At the DFT (r2SCAN) level, LaGaAl$_2$ intermetallic (Ama2) shows an imaginary part of the dielectric constant due to interband transitions at 3 eV of 14 and an imaginary part of the dielectric constant due to interband transitions at 5 eV of 9.8.